[PBEsol ΔSCF on r²SCAN+rVV10 geometries] clean (0001) surface of ruthenium, surface Ru atom (bonded to 9 Ru, and to Ti of the adsorbate; level with the adsorbate-free surface's top heavy atom) beside the adsorbed product of the step TiCl4 → TiCl3* + Cl*, at a coverage of 0.99/nm² (remark: its lab check passed, but had no case like this; the product may have lower forms): core-level Ru 3d5/2 binding energy (from the Fermi level, calibrated to one measured line) = 279.60 eV, core-level Ru 3d5/2 binding-energy shift (relative to the substrate's own line) = -0.40 eV